Simulation summary

formula; case; theory; remark; result
diamond cubic elemental silicon; interstitial Nb atom (Nbᵢ), charge +1, spin 1, about C3v symmetry; HSE; sensitive to the k-mesh; "summed spin population Σρ(Nb) 0.86 electrons; summed spin population Σρ(Si) 1.14 electrons"
low quartz (silicon(IV) oxide); Nb incorporated on the Si sublattice (NbSi), charge -1, spin 1, about C2 symmetry; DD-PBE0 on HSE06 geometries; -; "summed spin population Σρ(Nb) 1.58 electrons; summed spin population Σρ(O) 0.40 electrons; summed spin population Σρ(Si) 0.02 electrons"